Computed values

* CHCHC adsorbed on Ni(111): rev-vdW-DF2 nearest surface Ni distance from adsorbate C 1.82 Å, longest C-C bond length in the adsorbate 1.44 Å, longest intra-adsorbate C-H bond length 1.11 Å